Calculated properties

Crystal & Functional & Remark & Result \\
\hline
gas-phase CH3OH activation by Ir(CH2CHCH2)(CO)2 through oxidative addition to yield IrH(CH2CHCH2)(CH3O)(CO)2 & CCSD(T)//ωB97X-D3(BJ) & the same calculation in ωB97M-V missed its lab check on transition metals' reaction enthalpies & ΔH_rxn at 298 K 14.3 kJ mol⁻¹ \\
gas-phase oxidative addition CuCp + SiH2Cl2 → CuH(SiHCl2)Cp & r2SCAN-D4//ωB97X-D3(BJ) & the same calculation in ωB97M-V missed its lab check on transition metals' reaction enthalpies; a species has a lower, rearranged form; a species is a high-lying triplet, not what would really form & ΔH_rxn at 298 K 70.8 kJ mol⁻¹ \\
exchange reaction MoBr4(g) + SiH2Cl2(g) → MoHBr3(g) + SiHBrCl2(g) & CCSD(T)//ωB97X-D3(BJ) & not checked against measurements & ΔH_rxn at 298 K 31.1 kJ mol⁻¹ \\
the gas-phase protolysis RuOF4 + CH3OH → RuO(CH3O)F3 + HF & ωB97M-V//ωB97X-D3(BJ) & this method missed its lab check on transition metals' reaction enthalpies & ΔH_rxn at 298 K -49.0 kJ mol⁻¹; ΔG_rxn (100 °C, 1 bar) -43.8 kJ mol⁻¹; ΔG_rxn (200 °C, 1 bar) -42.6 kJ mol⁻¹; ΔG_rxn (300 °C, 1 bar) -41.5 kJ mol⁻¹; ΔG_rxn (400 °C, 1 bar) -40.6 kJ mol⁻¹ \\